Calculated properties

gaseous RhCp(PMe3), name: (cyclopentadienyl)(trimethylphosphine)rhodium | r²SCAN-D4//ωB97X-D3(BJ) (remark: the singlet is spin-contaminated, so the true gap may differ much; a ground state's spin is unsure) | relative electronic energy of the singlet (triplet = 0): 0.11 eV
polar orthorhombic (Pca21) HfO2 with Sc on 6.25% of the cation sites, compensating vacancies on 1.56% of the O sites and uncompensated vacancies on 3.12% of the O sites, stress-free, one quasi-random Hf30Sc2O61 cell, uniform polarization reversal with oxygen crossing the cation planes, through Pbcm | r²SCAN+rVV10 (remark: not checked against measurements) | energy barrier for polarization reversal: 163.8 meV per formula unit | energy difference between the reversed and initial states at fixed dopant positions: 16.3 meV per formula unit | half of the polarisation reversal 2P_s along the c-axis: 67.3 μC/cm²
amorphous InGaZnO4, Zn atom (bonded to 4 O; 3.71 Å from the defect) at an O vacancy (charge 0; the missing O was bonded to 1 In and 3 Zn; nearest metals Zn at 1.6 Å, Zn at 1.8 Å, In at 1.9 Å, Zn at 2.5 Å and Ga at 3.3 Å) | r²SCAN (remark: not checked against measurements; a learned potential made the glass; with the core hole its sign may differ) | initial-state Zn 1s core-level binding energy shift relative to the Zn average in the defect-free film: 0.13 eV | initial-state Zn 1s core-level shift (CLS) from the same atom's binding energy in the pristine structure: -0.07 eV
α-cristobalite SiO₂(101) slab with 4.9 single Si–OH groups per square nanometer of surface, reaction O-H* + SiMeCl3 → O-SiMeCl2* + HCl (first ligand exchange), 1.63 nm² supercell | r²SCAN+rVV10 | ZPE contribution to E_a (from the adsorbed state): 0.03 eV | zero-point energy correction to the transition-state energy relative to the separated reactants: 0.03 eV | ΔZPE of adsorption prior to reaction: 0.01 eV | ΔZPVE from isolated reactants to isolated products: -0.11 eV
gaseous WF3(NH2), name: amidotrifluorotungsten | ωB97X-D3(BJ) | shortest W–F bond length (central atom to ligand): 1.837 angstrom | maximum centre-to-ligand W–F distance: 1.866 angstrom | r(W-N): 1.927 angstrom | minimum F-W-F angle: 93 deg | ∠(F–W–F)_max: 175 deg | smallest angle between W–F and W–N bonds at the same W atom: 87 deg
surface reaction CH₃N(C)CH₃_ads → N(CH₃)₂_ads + C_ads at the Al/Rh-terminated (110) surface of RhAl | optB88-vdW//rev-vdW-DF2 (remark: not checked against measurements) | reaction energy relative to isolated adsorbed species, without coadsorbate interactions: 1.29 eV
SiHOCH(CH₂N(CH₃)₂)(CH₃) adsorbed on Si-terminated NiSi₂(111) | rev-vdW-DF2 | adsorbate net charge from Bader charge analysis: 0.15 e | change in work function due to adsorption of one adsorbate per 1.15 nm²: -1.10 eV | top harmonic vibrational frequency of the adsorbed species: 3045 cm⁻¹
proton dissociation step [Co(NH₃)₄(H₂O)₂]^3+ <=> [Co(NH₃)₄(OH)(H₂O)]^2+ + H^+ in water | DLPNO-CCSD(T)/CBS//B3LYP-D4 plus ωB97M-V/SMD solvation with no outer waters and a literature proton hydration energy (remark: the same calculation in ωB97M-V/SMD missed its lab check; the method's mean absolute error on like measurements is 4.4 log units) | pK_a at 25 °C: 0.4
O-O dimer formed by self-trapped holes (peroxide, defect charge +2) in an amorphous oxide with cation ratio In:Ga:Zn = 2:3:1, within a few angstroms of a valence-band-edge oxygen atom, originally with gallium neighbors at 1.80, 1.90 and 2.01 Å, Fermi energy at the conduction band edge, with respect to the perfect film | HSE (remark: a learned potential made the glass; not checked against measurements, and a related check on crystals missed; one site in one model) | formation energy of the defect in the +2 charge state: 4.01 eV
reaction Zn(NCO)(g) + e⁻ → Zn(g) + NCO⁺(g) + 2e⁻ | PBE0-D3(BJ)//ωB97X-D3(BJ) (remark: not checked against measurements) | thermodynamic threshold (T = 0 K): 13.72 eV
Si(OH)₂-Si + OH⁻ reaction in water (Si–Si cleavage, (100)-like edge of the H-capped Si10 cage), microsolvated by 3 extra waters, 1 mol/L etchant, associative route | ωB97M-V/SMD//B3LYP-D4 (remark: this method missed its lab check) | ΔG_RC relative to isolated reactants (T = 25 °C): -23.7 kJ/mol | ΔG‡(TS1) vs. separated reactants (Si–O formation, 25 °C): 37.4 kJ/mol | relative Gibbs energy of intermediate 1 (adduct, 25 °C, separated reactants = 0): -0.3 kJ/mol | second-intermediate free energy referenced to the free reactants (bond broken, entering group bonded to the centre, 25 °C): -42.0 kJ/mol | ΔG(separated reactants → H-transfer TS3) at 25 °C: -24.9 kJ/mol | ΔG(separated reactants → product complex) at 25 °C: -108.8 kJ/mol
otherwise H-covered Si(001)-2×1 with rebonded SB steps, reaction C2H2(g) → C2H2* (addition to dangling bonds; one C atom bonds to each site) at two neighbouring rebonded atoms at a step's foot (bare Si and bare Si), 4.73 nm² cell | ωB97M-V//r²SCAN+rVV10 (remark: not checked against measurements; one of the step's bonds has already formed) | pre-reaction adsorption energy, negative when bound: -0.87 eV